An O atom (bonded to 1 In and 2 Zn; 3.28 Å from the defect) at interstitial H (charge +1; as a hydroxyl; nearest metals In at 2.6 Å, In at 2.6 Å, In at 3.0 Å, Ga at 3.0 Å and Zn at 3.3 Å) in InGaZnO<sub>4</sub> (amorphous, low density, 4.75 g/cm³) was studied in LAK on r²SCAN geometries (remark: such values missed their lab check; a learned potential made the glass), where its ¹⁷O quadrupole coupling C_Q (eQV_zz/h) equals 4.36 MHz.